Simulation summary

When the dissociation of adsorbed H₂ into 2 H adatoms on Mo(110) with N(CH₃)₂ preadsorbed at 2.7 nm⁻² (surface cell area 1.12 nm²) is calculated with RPBE//rev-vdW-DF2 (remark: an adsorbed state may be short-lived; the top lies below the separated reactants or products), the intrinsic activation energy of the surface step, from the adsorbed reactant is -0.04 eV.
When the (v_Hf–Hᵢ) defect complex in HfO₂ (Pca2₁, No. 29) (lowest-energy configuration for each charge state) is calculated with DD-r²SCAN (remark: not checked against measurements), the Ω_rel for q = -3 with E_F at the valence-band maximum is 7.3 Å3, the defect relaxation volume in charge state -3 at E_F = E_CBM is 1.8 Å3, the ∂E^f/∂ε_biax, (001) plane, tensile ε > 0, q = -3, E_F = VBM is -89 meV/% and the strain derivative of the defect formation energy under uniaxial tension along [100], charge state -3, Fermi level at the VBM is 13 meV/%.
We ran ωB97M-V//r²SCAN+rVV10 on AlMe3 adsorbed on bare α-quartz SiO2(0001), closed by siloxane bridges (coverage 0.70 per nm², intact) (remark: not checked against measurements) and found that its adsorption energy referenced to half a gas-phase Al2Me6 dimer is -0.13 eV.
When the (Ga_Al–Hᵢ) defect complex in corundum (Al₂O₃) (charge -1, C3 symmetry, local vibrational mode: the highest of 2, mainly a stretch of Ga-H) is calculated with PBEsol at r²SCAN's lattice (remark: rough, as the stretch pulls hard on its neighbours), the vibrational frequency in the harmonic approximation is 2138 cm⁻¹.
When Ru dissolved in TiSi₂ (Fddd, No. 70) (element-rich limits at μ_i = μ_i(pure element) or where a vacancy formation energy reaches zero, other compounds neglected) is calculated with DFT (r2SCAN) (remark: not checked against measurements), the equilibrium interstitial diffusion activation energy Q in the Ti-rich limit, measured from its lowest-energy site is 2.26 eV and the equilibrium interstitial diffusion activation energy Q in the Si-rich limit, measured from its lowest-energy site is 3.85 eV.
We ran PBE0-D3(BJ)//ωB97X-D3(BJ) on F atom loss from gaseous CFClBr to form CClBr (remark: not checked against measurements) and found that its 0 K bond dissociation energy is 4.36 eV.
When near-interfacial H_i defect in an a-Al₂O₃/a-SiO₂ stack (z = 4.9 Å into a-Al₂O₃ (z = 0 at interface 2), nearest bonded atoms 1 O at q = +1 and 2 Al at q = -1) is calculated with HISS (remark: one site in one model; a metastable level in HSE06; includes a wider rearrangement of the stack; the H stays a proton, with its electrons on the stack's own atoms; not converged with the cell's size; the same calculation in HSE06 missed its lab check), the (0/-1) charge transition level above the VBM of amorphous Al₂O₃ is 2.57 eV.
We ran RPBE//rev-vdW-DF2 on SiH3CH3 adsorbed on Si-terminated ZrSi2(021) (axes c < a < b) (remark: the same calculation in rev-vdW-DF2 missed its lab check) and found that its ΔE_ads (negative for stable adsorption) is 0.13 eV and its E_f [CH₄(g)/SiH₄(g)/H₂(g) reference] is 0.45 eV.
We ran B2GP-PLYP-D3(BJ)//ωB97X-D3(BJ) on gaseous (CF3CO)2O (name: trifluoroacetic anhydride) and found that its ionization energy without geometry relaxation is 11.94 eV, its adiabatic ionisation energy is 11.26 eV and its AEA is 1.23 eV.
We ran r²SCAN+rVV10 on initially bare RuAl(110), after adsorbing 16.0 S per nm² (1.00 nm² cell) (remark: a rebuilt layer, which a real surface needn't reach; from a provisional projection; r2SCAN+rVV10's magnetism here may be an artefact) and found that its ⟨ICOHP⟩ of intact Al–Ru back bonds, before modification, surface Al sites taking up 1 added S is -1.80 eV and its bond-averaged ICOHP for intact back bonds from surface Al with 1 added S to neighboring Ru, after modification is -1.79 eV.
We ran HISS on vacant O site in amorphous Ga–Zn oxide (Ga:Zn = 5:1) (174-atom cell, configuration 8, Fermi energy at the conduction band edge, ½O₂ reference) (remark: a learned potential made the glass; not checked against measurements) and found that its E_f at the most stable site (q = +2) is 4.36 eV and its E_f at the most stable site (q = 0) is 3.23 eV.
When an O atom (bonded to 1 In and 3 Zn at 1.91 to 2.34 Å) in amorphous indium-zinc oxide (1:1 In:Zn) (melt-quench model no. 1, without defects) is calculated with DFT (r2SCAN) (remark: such values missed their lab check; a learned potential made the glass), the ¹⁷O quadrupolar coupling constant C_Q is 3.23 MHz and the electric-field-gradient (EFG) asymmetry η is 0.35.
We ran r²SCAN+rVV10 on the etch step (*Si)SiCl3 + Cl2(g) → *SiCl + SiCl4(g) (Cl2 breaking the last Si-Si back bond; once the site has reacted with 2 Cl2; Ge in place of one of the site's Si neighbours) on Si(100)-(2×1), with one Cl on each dimer atom (1.18 nm² cell) (remark: not checked against measurements; includes the strain of a crowded layer) and found that its net reaction energy including product desorption, relative to the separated reactants is -4.53 eV.
We ran DFT (r2SCAN) on interstitial H near the interface of pseudomorphic Si0.5Ge0.5 on Si(001) (7.4 Å into the Si0.5Ge0.5 from interface 1, bonded to 1 Ge + 1 Si at charge +1, bonded to 1 Si at charge -1) (remark: one site in one model; shallow levels aren't counted) and found that its stable charge state at the VBM of Si₀.₅Ge₀.₅ is 1 e and its q (E_F at Si₀.₅Ge₀.₅ CBM) is -1 e.
When HF₂⁻-induced cleavage in water of the Ge–Si bond in a Ge(OSiH₃)₂(SiH₃)-SiH₃ cluster representing SiGe below its native oxide layer (microsolvated by 3 extra waters, 1 mol/L etchant, associative route, not the most favorable path found) is calculated with r²SCAN-D4/SMD//B3LYP-D4 (remark: this method missed its lab check; rough, as a constrained structure stands in for a saddle; ωB97M-V's barriers for Ge and SiGe are far above those from measured etch rates), the activation free energy at 25 °C (largest rise from the reactants or any earlier minimum) is 143.9 kJ/mol.
When the removal of one surface atom as ZnF2(g) on hydroxylated wurtzite ZnO(0001) with 5.6 nm⁻² bridging OH, dosed to an adsorbed HF coverage of 7.4 nm⁻² (1.08 nm² surface cell) is calculated with rev-vdW-DF2//r²SCAN+rVV10 (remark: not checked against measurements; a rebuilt layer, which a real surface needn't reach; an upper bound; the polar slab has an unscreened field), the energy required for removal at the least strongly held site found, any ligands being taken from the surface is 3.30 eV.
When scandium-doped wurtzite GaN (25% of cation sites) ((0001)-oriented film at +3% biaxial strain, single Ga₃₆Sc₁₂N₄₈ special quasirandom structure) is calculated with DFT (r2SCAN) (remark: not checked against measurements), the thickness-extensional coupling factor squared, k_t² is 15.9 %.
When a (0001)-cut slab of B4 (wurtzite, P63mc) AlN with 6 cationic layers and vacuum on both sides (2×2 supercell, 4 NH₂⁻ adsorbed on the positive surface and as many H⁺ on the negative surface per 33 Å² cell) is calculated with r²SCAN+rVV10 (remark: not checked against measurements), the average bond length in cation layer 1 from the positive polar surface is 1.886 Å, the average bond length in cation layer 2 from the positive polar surface is 1.893 Å, the average bond length in cation layer 3 from the positive polar surface is 1.892 Å, the average bond length in cation layer 4 from the positive polar surface is 1.892 Å, the average bond length in cation layer 5 from the positive polar surface is 1.894 Å and the average bond length in cation layer 6 from the positive polar surface is 1.880 Å.
When the reaction O-H* + MoCl5 → O-MoCl4* + HCl on 4H-SiC(0001), with one OH on each top Si atom (0.98 nm² cell) is calculated with optB88-vdW//r²SCAN+rVV10 (remark: not checked against measurements; on the hexagonally stacked one of this polytype's two terraces), the energy of the adsorbed products relative to the separated reactants is -0.59 eV, the energy of the separated products relative to the separated reactants is -0.23 eV and the ΔE_des (gaseous product) is 0.36 eV.
We ran ωB97M-V//ωB97X-D3(BJ) on the gas-phase dissociation 1-C4H8 → CH3CH2CHCH + H (parent molecule: 1-butene) (remark: not checked against measurements) and found that its 0 K bond dissociation energy is 4.73 eV.
We ran optB88-vdW//rev-vdW-DF2 on the reaction Hf(NH3)CpCl2* → Hf(NH3)CpCl* + Cl* on Hf/N-terminated HfN(100) (remark: this method puts whole depositions too far uphill; the program warned about an electronic state) and found that its ΔE of reaction with adsorbates at infinite separation is -0.01 eV.
We ran ωB97M-V//r²SCAN+rVV10 on atomic O adsorbed on β-Si3N4(0001) with 6.0 Si-H and 6.0 NH per nm² (adsorbate density 0.67 nm^-2) (remark: not checked against measurements; at best metastable, as a reacted form is lower in r2SCAN+rVV10; a bond of the surface opens) and found that its binding energy to the surface (negative if bound) is -2.56 eV and its adsorption energy E_ads, with ½ E(O₂) as the adsorbate reference is 0.11 eV.
We ran PBEsol on r²SCAN+rVV10 geometries on the Hf_Nb point defect in R3c LiNbO₃, located at the 180° domain wall with wall plane (112̄0) (for the Y wall, with a charge--1 defect at (0, 0, 0) in rhombohedral coordinates of the non-polar parent and a wall defect density of 1 per 82 Å²) (remark: not checked against measurements) and found that its domain-wall motion barrier without the defect, for the same wall area is 0.172 eV.
We ran r²SCAN+rVV10 on coherently strained Ir on Zn(0001) (film thickness 1 ML) and found that its work function (WF) is 5.57 eV, its shortest distance between the first layer and substrate Zn atoms is 2.61 Å, its average Bader charge of the first-layer atoms is -0.28 e, its absolute value of the Hirshfeld-projected spin moment per atom, top layer is 0.00 μB and its top-layer ε_d relative to E_F is -2.31 eV.
We ran rev-vdW-DF2 on the reaction CHC* → C2* + H* on Rh(111) and found that its C-H bond length in the transition state (breaking bond) is 1.63 Å, its imaginary frequency of the transition state (magnitude, rigid slab) is 947 cm⁻¹, its net Bader charge of the adsorbate at the transition state is -0.59 e and its ZPE correction to the forward barrier is -0.15 eV.
When interstitial H near the interface of SiO2 on Si0.5Ge0.5(001) strained to Si (8.4 Å into the Si0.5Ge0.5 from interface 1, bonded to 1 Ge + 1 Si at charge +1, bonded to 1 Si at charge -1) is calculated with DFT (r2SCAN) (remark: one site in one model; a metastable level in HSE06; the same calculation in HSE06 missed its lab check), the thermodynamic charge-state transition energy (+1/0) from the valence band top of Si₀.₅Ge₀.₅ is 0.25 eV.
We ran hybrid DFT (HSE06) on an O vacancy with 2 La in place of 2 Hf beside it near the interface of monoclinic HfO2(001) on amorphous SiO2 (0.7 Å into the monoclinic HfO2 from interface 1) (remark: one site in one model; this method missed its lab check) and found that its isotropic HFCC (17O) of the atom with the largest spin population, charge state +1 is -47.1 MHz.
We ran RPBE + dilute-defect thermodynamics on v_Si in Ni₂Si (Pnma, No. 62) (remark: not checked against measurements) and found that its low-T effective defect formation energy, E_f^eff, for the on-stoichiometry crystal is 0.91 eV.
When rutile TiO2 with 1 Zr for Ti in 8 formula units ((101) film clamped to the lattice of IrO2, space group P-1) is calculated with DFT-PBEsol (remark: not checked against measurements; for one orientation of the dopants), the softest optical mode frequency at Γ (24 atoms per cell, LO-TO splitting not included) is 27 cm⁻¹ and the highest zone-centre optical phonon frequency in the 24-atom cell without LO-TO splitting is 826 cm⁻¹.
We ran DFT (r2SCAN) on a Zn atom (bonded to 4 O at 1.98 to 2.09 Å) in amorphous In-Ga-Zn oxide (In:Ga:Zn = 1:3:6) (defect-free, quenched sample 2) (remark: such values missed their lab check; a learned potential made the glass) and found that its ⁶⁷Zn quadrupole coupling C_Q (eQV_zz/h) is 27.9 MHz and its electric-field-gradient (EFG) asymmetry η is 0.48.
We ran HSE06 on r²SCAN geometries on an O atom (bonded to 3 In and 1 Zn; 2.54 Å from the defect) at interstitial H (charge -1; as H on metal; nearest metals Zn at 1.8 Å, In at 1.9 Å, Zn at 2.4 Å, In at 3.3 Å and Zn at 3.4 Å) in amorphous multicomponent oxide with In, Ga and Zn cations in a mole ratio of 2:1:2 (remark: such values missed their lab check; a learned potential made the glass; usually not the lowest form at this charge) and found that its ¹⁷O quadrupolar coupling constant C_Q is -4.21 MHz.
When Mg on C's site in C (Fd-3m) (charge +1, spin 3/2, about Td symmetry, nucleus: Mg with 12 C at 1.87 to 2.56 Å, part of the defect, 1.87 Å from the atom with the most spin) is calculated with r²SCAN on HSE06 geometries, the e²qQ/h for ²⁵Mg is 0.00 MHz and the Voronoi atomic spin population ρ is 0.183 electrons.